We ran r²SCAN on maghrebite (MgAl2(AsO4)2(OH)2·8H2O) and found that its net magnetization is 0.00 μB per atom.